Calculated properties

* zinc blende gallium arsenide, As-on-Ga antisite defect neighboring a C substitutional on As, charge +1, atom: As with 1 C at 2.01 Å and 3 As at 2.53 Å, part of the defect: r2SCAN meta-GGA ground-state q_Bader(As) 0.35 e, Bader charge difference Δq of As (defective minus pristine crystal) 1.02 e